First-principles data

Calculations on CuPt₂Co in P4/mmm, No. 123 with GGA-PBEsol yield a c12 of 122.1 GPa, a c13 of 190.7 GPa, a c33 of 301.6 GPa, a c44 of 125.5 GPa, a max. atomic spin moment m_s of 1.928 μB and a polycrystalline Poisson's ratio ν (Hill average) of 0.312.
Calculations on Co₃Pt in Pm-3m, No. 221 with GGA-PBEsol yield a c12 of 193.3 GPa, a c44 of 164.2 GPa, a max. atomic spin moment m_s of 1.730 μB, a polycrystalline Poisson's ratio ν (Hill average) of 0.294, a longitudinal sound velocity v_l (polycrystalline) of 5.412 km s⁻¹ and an isotropic aggregate V_S of 2.922 km s⁻¹.